Calculated properties

Compound	Symmetry	Theory	V/N [Å^3/atom]
intermetallic ZnIn	P6_3/mmc	DFT-r2SCAN	21
NpF5 (neptunium fluoride)	C2/c	r²SCAN+rVV10	16